Calculated properties

At the LDA on r2SCAN+rVV10 geometries level, paired Sc_Al and O_N substituents at the 180° DW on (11-20) in wz-AlN (inversion domain boundary of armchair type, boundary area per complex 107 Å², charge state +1, constituents at (0.333, 0.667, 0) and (-0.333, 0.333, 0) in the nonpolar reference structure) (remark: not checked against measurements; uncorrected for its images' field, which can attract the wall) shows an E_b to the domain wall (positive if attractive) of 0.175 eV and an energy difference between the two domains (absolute value) of 0.000 eV.
At the DFT-HSE06 level, a C interstitial defect in ferroelectric LiNbO3 [R3c, no. 161] (remark: this charge state isn't settled) shows a nearest-neighbour C–O distance, charge state +4 of 1.27 Å, a nearest-neighbour C–O distance, charge state +3 of 1.28 Å, a nearest-neighbour C–O distance, charge state +2 of 1.41 Å and a nearest-neighbour C–O distance, charge state 0 of 1.42 Å.
At the RPBE level, AgO [P42/mmc, no. 131] shows a cell parameter a of 3.349 Å and a unit-cell edge length c of 5.613 Å.
According to LAK on r2SCAN geometries, an In atom (bonded to 6 O; 3.25 Å from the defect) at an O vacancy holding two H (charge +2; as one H on metal and a hydroxyl; the missing O was bonded to 2 In and 2 Ga; nearest metals Ga at 2.0 Å, In at 2.2 Å, Ga at 2.2 Å, In at 2.7 Å and Ga at 3.4 Å) in amorphous In-Ga-O with In:Ga = 3:1 (remark: such values missed their lab check, which had only other elements; a learned potential made the glass) has a ¹¹⁵In nuclear quadrupole coupling constant (C_Q) of 113 MHz.
According to r2SCAN-D4//ωB97X-D3(BJ), the gas-phase dissociative ionization e⁻ + Ru(MeCp)(NH2) → Ru(MeCp) + NH2⁺ + 2 e⁻ (remark: not checked against measurements) has a thermochemical threshold at 0 K of 15.09 eV.
According to r2SCAN+rVV10, Ga0.75Sc0.25N (wurtzite), B content 12.5% of cation sites (zero stress, one Ga30Sc12B6N48 SQS supercell, coherent switching path through the planar layered-hexagonal structure) (remark: this method missed its lab check; real films switch at far lower fields) has an intrinsic coercive field from max. dE/dP along the path, forward switching of 26.1 MV/cm and an intrinsic coercive field from max. dE/dP along the path, backward switching of 28.0 MV/cm.
At the r2SCAN+rVV10 level, SiCl4 on the clean rutile TiO2(110) surface (molecular adsorption, coverage 0.87 nm⁻²) (remark: at best metastable, as a reacted form is lower in r2SCAN+rVV10) shows a shortest Cl-Ti bond length between adsorbate and surface of 2.95 Å and a largest change in Si-Cl bond length on adsorption of -0.022 Å.
At the PBE0-D3(BJ)//ωB97X-D3(BJ) level, the gas-phase dissociative electron attachment e⁻ + SnCl2(AsH3) → SnCl2⁻ + AsH3 (remark: not checked against measurements) shows a thermochemical threshold at 0 K of -1.22 eV.
At the B2GP-PLYP-D3(BJ)//ωB97X-D3(BJ) level, CF2⁻ formation from gaseous CH3CF2 by electron-induced dipolar dissociation with loss of CH3⁺ (parent molecule: 1,1-difluoroethyl radical) (remark: not checked against measurements) shows a thermochemical threshold at 0 K of 12.13 eV.
At the PBEsol + transition-state theory with r2SCAN vibrations level, the Rh vacancy on the Si-terminated (001) surface of MnP-type RhSi (lowest-energy termination, no surface reconstruction) (remark: the same calculation in r2SCAN missed its lab check on pure metals' adatoms; a lower path may exist; may depend on the cell's size; this ideal face wouldn't be stable in equilibrium) shows a lg D_defect (D in cm²/s, 300 °C, ⊥ [010]) of -12.1.
According to r2SCAN on HSE06 geometries, Ge-site P neighboring a missing Si atom in zinc blende Si0.5Ge0.5 (an ordered alloy, charge -2, spin 1/2, about Cs symmetry, nucleus: Ge with 4 Si at 2.41 to 2.44 Å, 4.19 Å from the atom with the most spin, mean of 2 alike) has a N↑ − N↓ in the atom's Voronoi cell of 0.030 electrons.
According to HSE06-D3(BJ)//r2SCAN+rVV10 with a CCSD(T) cluster correction, the reaction SiH2Cl2(g) → SiH2Cl* + Cl* (dissociative adsorption) at two bonded surface atoms (bare Si and bare Si) on H-terminated Si(110) except at the reaction site (lateral cell area of 1.25 nm²) (remark: not checked against measurements) has an adsorption energy before reaction (negative if bound) of -0.39 eV and a reaction energy from separated reactants to product of -2.35 eV.